DFT results

Formula & System & Method & Remark & Result \\
\hline
Si(100)(2×1)-F, one F atop each dimer atom & etch step F2(g) → F (on a further Si and a further Si) + F (on its neighbour Si), with the surface's Si-Si parted (the first reaction of F2 near the Ge-Si dimer bond of (*Si)2(*SiF)GeF; Ge in place of the reacting Si atom), 1.18 nm² cell & transition-state theory on RPBE//r2SCAN+rVV10 & r2SCAN+rVV10 missed its lab check on barriers; another bond may react more easily & log10 of the reaction rate per free site (s⁻¹) from the gas at 1 Torr and 25 °C -3.6; log10 of the reaction rate per free site (s⁻¹) from the gas at 1 Torr and 250 °C -0.8; log10 of the reaction rate per free site (s⁻¹) from the gas at 1 Torr and 600 °C 0.8 \\
hydroxylated α-cristobalite SiO$_{2}$(101) with 4.9 single silanols per nm² & reaction O-SiPh(OMe)2* + H2O → O-Si(OH)(OMe)2* + C6H6 (co-reactant's ligand exchange; following O-H* + SiPh(OMe)3 → O-SiPh(OMe)2* + MeOH; the grafted Si is bonded to one O of the surface), 1.63 nm² cell & transition-state theory on rev-vdW-DF2//r2SCAN+rVV10 & r2SCAN+rVV10 missed its lab check on barriers & log10 of the reaction rate per free site in s⁻¹ from the gas at 1 Torr and 100 °C -16.0; log10 of the reaction rate per free site in s⁻¹ from the gas at 1 Torr and 200 °C -12.3; log10 of the reaction rate per free site in s⁻¹ from the gas at 1 Torr and 300 °C -9.8; log10 of the reaction rate per free site in s⁻¹ from the gas at 1 Torr and 400 °C -8.1; log10 of the rate constant in s⁻¹ from the adsorbed state at 100 °C -12.8; log10 of the rate constant in s⁻¹ from the adsorbed state at 200 °C -7.4 \\
otherwise H-covered Si(001)-2×1 with rebonded SB steps & reaction SiH4(g) → SiH3* + H* (dissociative adsorption; SiH3 goes to the Ge atom and H to the Si atom) at two neighbouring rebonded atoms at a step's foot (bare Si and bare Ge), 4.73 nm² cell & transition-state theory on r2SCAN+rVV10 & this method missed its lab check on barriers & log10 of the reaction rate per free site in s⁻¹ from the gas at 1 Torr and 400 °C 4.4; log10 of the reaction rate per free site in s⁻¹ from the gas at 1 Torr and 600 °C 4.2; log10 of the reaction rate per free site in s⁻¹ from the gas at 1 Torr and 800 °C 4.1; log10 of the reaction rate per free site in s⁻¹ from the gas at 1 Torr and 1000 °C 4.0; log10 of the rate constant in s⁻¹ from the adsorbed state at 400 °C 11.5; log10 of the rate constant in s⁻¹ from the adsorbed state at 600 °C 11.6 \\
2×1-reconstructed Ge(100) with each dimer atom terminated by one H & reaction Ge-H* + HfCl4 → Ge-Cl* + HfHCl3 (ligand's swap with surface hydrogen), 1.28 nm² cell & transition-state theory on HSE06-D3(BJ)//r2SCAN+rVV10 & not checked against measurements; the products lie above the transition state & log10 of the reaction rate per free site in s⁻¹ from the gas at 1 Torr and 100 °C -5.9; log10 of the reaction rate per free site in s⁻¹ from the gas at 1 Torr and 200 °C -4.5; log10 of the reaction rate per free site in s⁻¹ from the gas at 1 Torr and 300 °C -3.5; log10 of the reaction rate per free site in s⁻¹ from the gas at 1 Torr and 400 °C -2.8; log10 of the rate constant in s⁻¹ from the adsorbed state at 100 °C -4.2; log10 of the rate constant in s⁻¹ from the adsorbed state at 200 °C -0.7 \\